DFT results

We ran optB88-vdW//rev-vdW-DF2 on the reaction Ru(dmpd)2* → Ru(CH3C(CH)CHC(CH2)CH3)(dmpd)* + H* on Ru(0001) precovered with 5.0 H per nm² (1.59 nm² cell, dmpd: 2,4-dimethylpentadienyl) (remark: the same calculation in rev-vdW-DF2 missed its lab check on clean surfaces' barriers; the search may have missed a lower arrangement of the layer) and found that its reaction barrier measured from the adsorbed reactant is 0.29 eV and its transition-state energy relative to that on the clean surface, both referenced to the gas phase is 0.10 eV. We ran rev-vdW-DF2 on the reaction SiBrN(CH3)2* → N(CH3)2* + SiBr* on Si-terminated ZrSi2(021) (axes c < a < b) (remark: this method missed its lab check) and found that its reaction barrier measured from the adsorbed reactant is 0.42 eV. When RuH2(PF3)* → RuH2* + PF3* on Al/Ru-terminated RuAl(110) is calculated with rev-vdW-DF2 (remark: this method missed its lab check; a ligand is bound by another atom than usual; the saddle has no imaginary mode on a rigid slab), the reaction barrier measured from the adsorbed reactant is 0.12 eV. When the reaction Ir(cod)(Cp)* → Ir(cyclo[CH2CH2CHCHCH2CHCHCH])(Cp)* + H* on Ir(100) (cod: 1,5-cyclooctadiene) is calculated with r2SCAN+rVV10//rev-vdW-DF2 (remark: the same calculation in rev-vdW-DF2 missed its lab check), the reaction barrier measured from the adsorbed reactant is 0.68 eV and the apparent activation barrier, referenced to the gas-phase reactant is -1.52 eV. When RhCl(CO)2* → RhCl(CO)* + CO* on the (110) face of RhAl, Al/Rh-terminated, with 3.0 CH3CH(CH2)CH3 nm⁻² preadsorbed (1.01 nm² of surface per periodic cell) is calculated with RPBE//rev-vdW-DF2, the reaction barrier measured from the adsorbed reactant is 0.30 eV, the apparent activation barrier, referenced to the gas-phase reactant is -0.54 eV and the transition-state energy relative to that on the clean surface, both referenced to the gas phase is 1.14 eV. When the reaction HfCpNCl* → HfCpN* + Cl* on Hf/N-terminated HfN(100) is calculated with optB88-vdW//rev-vdW-DF2 (remark: the same calculation in rev-vdW-DF2 missed its lab check), the reaction barrier measured from the adsorbed reactant is 0.77 eV. When the reaction Mo(N(CH3)2)* → Mo* + N(CH3)2* on Mo/Si-terminated tetragonal MoSi2(110) is calculated with rev-vdW-DF2 (remark: this method missed its lab check), the reaction barrier measured from the adsorbed reactant is 0.98 eV. When the reaction MoCp(CO)2(NO)* → Mo(CO)2(NO)* + (Cp)* on Mo(110) precovered with 4.6 NH per nm² (1.75 nm² cell) is calculated with r2SCAN+rVV10//rev-vdW-DF2 (remark: the same calculation in rev-vdW-DF2 missed its lab check on clean surfaces' barriers; an adsorbed state may be short-lived; the barrier may be far too high, as the path may not begin at the reactant's lowest pose; DFT didn't follow the whole path), the reaction barrier measured from the adsorbed reactant is 2.82 eV. We ran r2SCAN+rVV10//rev-vdW-DF2 on the reaction Al(CH3CH(CH2)CH3)(acac)* → Al(CH3CH(CH2)CH3)* + acac* on Al-terminated NiAl(100) (acac: acetylacetonate) (remark: the same calculation in rev-vdW-DF2 missed its lab check) and found that its reaction barrier measured from the adsorbed reactant is 1.10 eV. We ran RPBE//rev-vdW-DF2 on the reaction Si3H8* → SiH3SiH2SiH2* + H* on Si-terminated MnP-type RhSi(011) (axes b < a < c) precovered with 8.8 Cl per nm² (1.58 nm² of surface per periodic cell) (remark: the barrier may be too low, as DFT didn't follow the whole path; the reactant is unbound in this method, so this means little) and found that its reaction barrier measured from the adsorbed reactant is 0.04 eV. When the reaction cyclo[CH(O)CHCHCHCHCH]* → C6H6* + O* on Rh(100) is calculated with RPBE//rev-vdW-DF2, the reaction barrier measured from the adsorbed reactant is 0.35 eV. When the reaction Al(acac)(CH3)2* → Al(CH3)2* + acac* on Ni(111) (acac: acetylacetonate) is calculated with optB88-vdW//rev-vdW-DF2 (remark: the same calculation in rev-vdW-DF2 missed its lab check; a pose with a barely broken bond is lower; DFT didn't follow the whole path), the reaction barrier measured from the adsorbed reactant is 0.88 eV. When the reaction Zr(CH3C(CH2)CH3)F3* → ZrF3* + CH3C(CH2)CH3* on Al-terminated D023-ZrAl3(110) is calculated with optB88-vdW//rev-vdW-DF2 (remark: the same calculation in rev-vdW-DF2 missed its lab check), the reaction barrier measured from the adsorbed reactant is 1.31 eV. We ran rev-vdW-DF2 on SiH3Cl* ⟶ SiH2Cl* + H* on a 5.1 nm⁻² F-precovered, Si-terminated IrSi(011) surface (b < a < c) (1.57 nm² of surface per periodic cell) (remark: this method missed its lab check on clean surfaces' barriers; it may split as it lands) and found that its reaction barrier measured from the adsorbed reactant is 0.08 eV. When the reaction Si2H6* → SiH3SiH2* + H* on Ni-terminated δ-Ni2Si(100) (axes b < a < c) precovered with 5.7 CO per nm² (1.05 nm² of surface per periodic cell) is calculated with r2SCAN+rVV10//rev-vdW-DF2 (remark: the same calculation in rev-vdW-DF2 missed its lab check on clean surfaces' barriers; an adsorbate has partly split; it may split as it lands), the reaction barrier measured from the adsorbed reactant is 0.14 eV. When the reaction Ti(CH3)Cl3* → Ti(CH2)Cl3* + H* on Si-terminated C54-TiSi2(111) precovered with 8.8 Si per nm² (1.36 nm² cell) is calculated with optB88-vdW//rev-vdW-DF2 (remark: the same calculation in rev-vdW-DF2 missed its lab check on clean surfaces' barriers; only an estimate, as no saddle converged), the reaction barrier measured from the adsorbed reactant is 0.94 eV and the apparent activation barrier, referenced to the gas-phase reactant is 0.33 eV. We ran RPBE//rev-vdW-DF2 on the reaction Si2H6* → 2 SiH3* on Co/Si-terminated CoSi(100) precovered with 13.7 Si per nm² (1.17 nm² of surface per periodic cell) (remark: the reactant is unbound in this method, so this means little) and found that its reaction barrier measured from the adsorbed reactant is 1.18 eV. We ran rev-vdW-DF2 on CH3NNH* → CH3NN* + H* on Pt(111) (remark: this method missed its lab check) and found that its reaction barrier measured from the adsorbed reactant is 0.66 eV and its apparent activation barrier, referenced to the gas-phase reactant is -1.02 eV. We ran rev-vdW-DF2 on the reaction Cu(hfac)(vtms)* → Cu(CF3C(O)CC(CF3)O)(vtms)* + H* on Al-terminated θ-CuAl2(001) precovered with 5.5 C2H5 per nm² (1.83 nm² cell, hfac: hexafluoroacetylacetonate, vtms: vinyltrimethylsilane, SiC5H12) (remark: this method missed its lab check on clean surfaces' barriers; the surface itself rearranges; it may split as it lands; the layer rearranges into a higher form than its reference, and a lower one may exist) and found that its reaction barrier measured from the adsorbed reactant is 3.18 eV. We ran RPBE//rev-vdW-DF2 on the reaction Al(N(CH3)2)2(dmap)* → Al(N(CH3)2)(dmap)* + N(CH3)2* on Al/Cu-terminated η2-CuAl(001) (axes b < c < a) (dmap: 1-dimethylamino-2-propoxide) and found that its reaction barrier measured from the adsorbed reactant is 0.86 eV and its apparent activation barrier, referenced to the gas-phase reactant is -0.04 eV. We ran optB88-vdW//rev-vdW-DF2 on the reaction H2* → 2 H* on Si-terminated PtSi(011) (axes b < a < c) precovered with 11.4 F per nm² (1.58 nm² cell) (remark: the same calculation in rev-vdW-DF2 missed its lab check on clean surfaces' barriers; the surface itself rearranges; the layer rearranges into a lower form than its reference; an adsorbed state may be short-lived; the layer has a lower arrangement that the search missed; counts from the reactant's rearranged layer; the search may have missed a lower arrangement of the layer; may include a further rebuilding of the surface; the layer is metastable) and found that its reaction barrier measured from the adsorbed reactant is 1.56 eV. When Co(CO)3(NO)_ad → Co(CO)3_ad + NO_ad on Cl-precovered CoSi2(111) (Si-term., 8.1 Cl_ad/nm²) (1.12 nm² of surface per periodic cell) is calculated with r2SCAN+rVV10//rev-vdW-DF2 (remark: the same calculation in rev-vdW-DF2 missed its lab check on clean surfaces' barriers; the surface itself rearranges; only an estimate, as no saddle converged), the reaction barrier measured from the adsorbed reactant is 2.35 eV and the apparent activation barrier, referenced to the gas-phase reactant is 2.00 eV. We ran RPBE//rev-vdW-DF2 on the reaction SiH3F* → SiH2F* + H* on Si-terminated HfSi(210) (axes b < c < a) and found that its reaction barrier measured from the adsorbed reactant is 0.32 eV and its apparent activation barrier, referenced to the gas-phase reactant is -0.45 eV. We ran r2SCAN+rVV10//rev-vdW-DF2 on CH3* dissociating into CH2* and H* on Al/Sc-terminated Al3Sc (111) precovered with 8.6 CH3 per square nanometre (1.16 nm² of surface per periodic cell) (remark: the same calculation in rev-vdW-DF2 missed its lab check on clean surfaces' barriers) and found that its reaction barrier measured from the adsorbed reactant is 1.24 eV, its transition-state energy relative to the separately adsorbed products is 1.22 eV and its transition-state energy relative to that on the clean surface, both referenced to the gas phase is 0.90 eV. When the formation of NiCl* and Cl* from NiCl2* on the Ni/Si-terminated NiSi(111) slab at an initial coverage of 2.6 Si* per nm² (1.16 nm² of surface per periodic cell) is calculated with optB88-vdW//rev-vdW-DF2 (remark: the same calculation in rev-vdW-DF2 missed its lab check on clean surfaces' barriers; it may split as it lands), the reaction barrier measured from the adsorbed reactant is 0.23 eV. When the reaction CH3N(C)CH2CNC* → CH3N(C)CHCNC* + H* on Co(0001) is calculated with RPBE//rev-vdW-DF2, the reaction barrier measured from the adsorbed reactant is 1.13 eV. We ran optB88-vdW//rev-vdW-DF2 on the reaction Ni(cyclo[CCHCHCHCH])(CH2CHCH2)* → Ni(CH2CHCH2)* + cyclo[CCHCHCHCH]* on Al-terminated Ni2Al3(10-11) (remark: the same calculation in rev-vdW-DF2 missed its lab check; an adsorbate's ring lies on the surface, and has nearly left its metal) and found that its reaction barrier measured from the adsorbed reactant is 0.34 eV. We ran optB88-vdW//rev-vdW-DF2 on CH3C(C)NCCHN* ⟶ CH3C(C)NC* + HCN* on Al/Co-terminated CoAl(110) with an I areal density of 2.2 atoms per nm² (0.91 nm² of surface per periodic cell) (remark: the same calculation in rev-vdW-DF2 missed its lab check on clean surfaces' barriers; the barrier may be too high, as the path starts above the reactants' lowest state; the program warned about an electronic state) and found that its reaction barrier measured from the adsorbed reactant is 1.47 eV, its transition-state energy relative to the separately adsorbed products is 1.91 eV and its transition-state energy relative to that on the clean surface, both referenced to the gas phase is 0.06 eV.